{"compound": "tetragonal La₄Co₃Al₁₆", "space_group": "P4/mmm", "method": "DFT (r2SCAN)", "reflectance (λ = 450 nm) [%]": 56, "reflectance (λ = 550 nm) [%]": 57, "reflectance (λ = 633 nm) [%]": 54, "reflectance (λ = 650 nm) [%]": 54}
{"compound": "monoclinic Ba₃MgAu₃", "space_group": "C2/m", "method": "DFT (r2SCAN)", "Mg–Au nearest-neighbor distance [Å]": 2.75, "nearest-neighbour Au–Au distance [Å]": 3.09, "Ba–Au nearest-neighbor distance [Å]": 3.35}
{"compound": "tetragonal Ba₂Au₄InAl₃", "space_group": "P4̄m2", "method": "DFT (r2SCAN)", "atomic volume [Å³/atom]": 24}
{"compound": "orthorhombic Na₄Ag₂AsP", "space_group": "Amm2", "method": "DFT (r2SCAN)", "electron effective mass along [100] [m₀]": 0.13, "b-axis electron effective mass [m₀]": 0.70, "c-axis electron effective mass [m₀]": 0.95}
{"compound": "SrMg2Zn2", "space_group": "I4/mmm", "method": "DFT (r2SCAN)", "modulus of elasticity in shear [GPa]": 18.5, "Young's modulus [GPa]": 48.1, "Poisson's ratio": 0.30, "theoretical density [g/cm3]": 3.70, "incompressibility K [GPa]": 40.0, "A_U": 3.1}
{"compound": "monoclinic C₁₅H₁₃ClN₂O", "space_group": "P2₁", "method": "r²SCAN+rVV10", "average C Bader charge [e]": 0.16, "average H Bader charge [e]": 0.13, "average O Bader charge [e]": -1.26, "average N Bader charge [e]": -1.31, "average Cl Bader charge [e]": -0.26}
{"compound": "Y2NiIrSi4", "space_group": "Amm2", "method": "DFT (r2SCAN)", "ε′(633 nm)": 2.7, "ε″(633 nm)": 14}
{"compound": "rhombohedral Y₂SeI₂", "space_group": "R3̄m", "method": "hybrid DFT (HSE06)", "theoretical band gap with SOC [eV]": 0.00}
{"compound": "rock-salt MnN", "space_group": "Fm-3m", "method": "DFT (r2SCAN)", "reflectance (λ = 450 nm) [%]": 40, "reflectance (λ = 550 nm) [%]": 53, "reflectance (λ = 633 nm) [%]": 63, "reflectance (λ = 650 nm) [%]": 65}
{"compound": "monoclinic HgV₄O₁₀", "space_group": "C2/m", "method": "r²SCAN+U", "elastic stiffness constant C44 [GPa]": 45.0, "elastic stiffness constant C55 [GPa]": 31.1, "elastic stiffness constant C66 [GPa]": 27.0, "elastic stiffness constant C15 [GPa]": 7.6, "elastic stiffness constant C25 [GPa]": 22.7, "elastic stiffness constant C35 [GPa]": 33.7}
{"compound": "trigonal VCr₃Al₂C₂", "space_group": "P3m1", "method": "DFT (r2SCAN)", "resistivity–mean free path product along the worst axis [×10⁻¹⁶ Ω m²]": 157}
{"compound": "RuIr2Zn", "space_group": "P4/mmm", "method": "DFT (r2SCAN)", "Drude plasma frequency [eV]": 6.30, "root-mean-square Fermi velocity [×10⁵ m/s]": 5.79, "product of resistivity and mean free path [×10⁻¹⁶ Ω m²]": 7.54, "ħω_p,min [eV]": 5.41, "max. plasma freq. [eV]": 6.70, "best-axis ρλ [×10⁻¹⁶ Ω m²]": 6.69}
{"compound": "orthorhombic YPoI", "space_group": "Pmmn", "method": "r²SCAN shifted to the HSE06 gap+SOC", "n_∞": 2.65, "high-frequency dielectric constant": 7.04, "index of refraction at 589 nm": 3.49, "static electronic birefringence": 0.394, "589 nm birefringence": 1.179, "E_onset (direct absorption, α = 1/μm) [eV]": 1.89}
{"compound": "BaMgZn2Al", "space_group": "I4mm", "method": "DFT (r2SCAN)", "electric field gradient V_zz at Al [×10²¹ V/m²]": 1.29, "asymmetry parameter of the electric field gradient at Al": 0.00, "magnitude of the Al quadrupole coupling constant [MHz]": 4.56, "highest pure quadrupole resonance frequency of aluminum [MHz]": 1.37}
{"compound": "orthorhombic Sr₃GeTe₄", "space_group": "Pmn2₁", "method": "r²SCAN+rVV10", "modulus of elasticity in shear [GPa]": 18.5, "Young's modulus [GPa]": 47.0, "Poisson's ratio": 0.27, "theoretical density [g/cm3]": 4.92, "incompressibility K [GPa]": 33.8, "A_U": 2.0}
{"compound": "tetragonal TiRhPtAu", "space_group": "I4̄m2", "method": "DFT (r2SCAN)", "L* value": 81, "colour parameter a*": 2, "CIELAB b* (+ yellow, − blue)": -6, "CIELAB chroma": 6}